Simulation summary

Sr2Ta2O7 (C2/m)
functional: HSE06
minimum interatomic distance: 1.834 angstrom